First-principles data

optB86b-vdW on r²SCAN geometries run on cubic WN [Pm3̄m], Ga_W, rich limits from the elemental reference phases or the onset of spontaneous vacancy formation, neglecting secondary compound phases (remark: not checked against measurements) finished: dissolution energy of Ga from bulk Ga (W-rich) = 2.75 eV, dissolution energy of Ga from bulk Ga (N-rich) = 1.66 eV
DFT (r2SCAN) run on hexagonal Ti₃SiC₂ [P6₃/mmc], Zn_Ti, energetically preferred site among the inequivalent ones (remark: not checked against measurements) finished: solution energy of Zn relative to bulk Zn and bulk Ti = 3.78 eV
DD-PBE0 on r²SCAN geometries run on an extra Co atom in amorphous Al3O3N, charge +1, Fermi level at mid-gap, mean over cells' lowest sites (remark: not checked against measurements; a learned potential made the glass) finished: insertion energy relative to an isolated Co atom = -2.50 eV
RPBE on rescaled r²SCAN geometries run on cubic AuAl₂ [Fm3̄m], S bound to the Al vacancy, S neighbouring 4 Au and 6 Al, vacancy creation included, S from H₂S precursor giving off H₂, Al removed to its elemental phase (remark: not checked against measurements) finished: heat of solution without zero-point correction = 2.02 eV, heat of solution with the ZPE correction calculated in r2SCAN = 1.92 eV
DFT (r2SCAN) run on an extra Ir atom in amorphous La2O3, charge -1, Fermi level at mid-gap, mean over cells' lowest sites (remark: not checked against measurements; a learned potential made the glass; charge or spin leaves the guest in some cells; an electronic state is unsure; the glass settled further in some cells) finished: incorporation energy with respect to bulk Ir = 2.80 eV, insertion energy relative to an isolated Ir atom = -4.31 eV
PBEsol on r²SCAN geometries run on interstitial Ga in amorphous Ta₅₀N₃₂O₁₈, optimized from starting points in the largest free-volume pockets, avg. over sites (remark: not checked against measurements; a learned potential made the glass) finished: incorporation energy with respect to bulk Ga = 0.60 eV
RPBE on r²SCAN geometries run on hexagonal VN [P6̄m2], Ir_N, rich limits from the elemental reference phases or the onset of spontaneous vacancy formation, neglecting secondary compound phases (remark: not checked against measurements; may not be converged with the cell's size) finished: dissolution energy of Ir from bulk Ir (V-rich) = 6.94 eV, dissolution energy of Ir from bulk Ir (N-rich) = 8.88 eV
DD-PBE0 on r²SCAN geometries run on an extra W atom in amorphous Si4O5N2, charge +3, Fermi level at mid-gap, mean over cells' lowest sites (remark: not checked against measurements; a learned potential made the glass) finished: insertion energy relative to an isolated W atom = 0.16 eV
optB86b-vdW on r²SCAN geometries run on V2N [P-31m], Ti on V's site, rich limits set by the pure elements or spontaneous vacancies, ignoring other compounds (remark: not checked against measurements) finished: dissolution energy of Ti from bulk Ti (V-rich) = -0.56 eV, dissolution energy of Ti from bulk Ti (N-rich) = -2.20 eV
DFT (r2SCAN) run on an extra P atom in amorphous MoN, relaxed from the largest voids, mean over sites (remark: not checked against measurements; a learned potential made the glass) finished: incorporation energy with respect to bulk P = 0.27 eV
PBEsol on r²SCAN geometries run on extra Pt atom in fluorosilicate glass (SiOF) with 7% F, charge 0 e, most stable site in each amorphous cell, cell-averaged (remark: not checked against measurements; the glass is a bond-switching model) finished: incorporation energy with respect to bulk Pt = 3.77 eV, insertion energy relative to an isolated Pt atom = -2.64 eV
PBEsol on r²SCAN geometries run on RuAl [Pm-3m], Hf on Ru's site (remark: not checked against measurements) finished: solution energy of Hf relative to bulk Hf and bulk Ru = 0.39 eV
PBEsol on r²SCAN geometries run on tetragonal NbAl₃ [I4/mmm], La_Al, energetically preferred site among the inequivalent ones (remark: not checked against measurements) finished: solution energy of La relative to bulk La and bulk Al = 2.97 eV
PBEsol on r²SCAN geometries run on orthorhombic NiSi [Pnma], Bi_Si (remark: not checked against measurements) finished: solution energy of Bi relative to bulk Bi and bulk Si = 2.94 eV
RPBE on rescaled r²SCAN geometries run on trigonal W₂C [P3̄1m], F bound to the C vacancy, lowest-energy C site, F coordinated by 6 W and 1 C, vacancy formation energy included, F from HF releasing H₂, C referenced to the pure element (remark: not checked against measurements) finished: heat of solution without zero-point correction = 3.38 eV, heat of solution with the ZPE correction calculated in r2SCAN = 3.32 eV
DFT (r2SCAN) run on TaC [Fm-3m], Ga on Ta's site, rich limits set by the pure elements or spontaneous vacancies, ignoring other compounds (remark: not checked against measurements) finished: dissolution energy of Ga from bulk Ga (Ta-rich) = 2.94 eV, dissolution energy of Ga from bulk Ga (C-rich) = 2.31 eV
PBEsol on rescaled r²SCAN geometries run on hexagonal HfB₂ [P6/mmm], Cl bound to the B vacancy, Cl with 1 neighboring B, incl. vacancy formation, μ_Cl from HCl with H₂ released, μ_B from pure B (remark: not checked against measurements) finished: heat of solution without zero-point correction = 9.53 eV, heat of solution with the ZPE correction calculated in r2SCAN = 9.55 eV
RPBE on r²SCAN geometries run on hexagonal Ti₅Si₃ [P6₃/mcm], Fe_Si (remark: not checked against measurements) finished: solution energy of Fe relative to bulk Fe and bulk Si = 2.19 eV
PBEsol on r²SCAN geometries run on orthorhombic ZrSi₂ [Cmcm], In_Zr (remark: not checked against measurements) finished: solution energy of In relative to bulk In and bulk Zr = 5.19 eV
DFT (r2SCAN) run on hexagonal Ta₂AlC [P6₃/mmc], Mg_Ta (remark: not checked against measurements) finished: solution energy of Mg relative to bulk Mg and bulk Ta = 1.50 eV
PBEsol on r²SCAN geometries run on interstitial Be in amorphous Ni₅₀Ta₅₀, optimized from starting points in the largest free-volume pockets, avg. over sites (remark: not checked against measurements; a learned potential made the glass) finished: incorporation energy with respect to bulk Be = -0.11 eV, saddle-point energy of the lowest-barrier hop relative to bulk Be = 1.13 eV
r²SCAN+rVV10 run on non-crystalline Al₃O₃N, one N2 molecule, min.-energy site, 1 cell, d(center–nearest atom) = 2.53 Å in pristine glass, min. contact d(N···O) = 2.59 Å (remark: not checked against measurements; a learned potential made the glass; bonds of the glass change; for the intact gas, which may also react with the glass) finished: binding energy of the dissolved species in the host (free gas as zero, negative if bound) = 1.05 eV, ZPE term in the dissolution energy = 0.06 eV
PBEsol on r²SCAN geometries run on trigonal Ni₂Al₃ [P3̄m1], Be_Al, lowest-energy inequivalent site, rich limits bounded by the elemental phases or spontaneous vacancy formation, competing compounds not considered (remark: not checked against measurements) finished: dissolution energy of Be from bulk Be (Ni-rich) = -0.11 eV, dissolution energy of Be from bulk Be (Al-rich) = 0.93 eV
optB86b-vdW on r²SCAN geometries run on WC [P-6m2], interstitial In (remark: not checked against measurements; it pushes an atom of C off its site) finished: heat of solution of In from bulk indium = 14.24 eV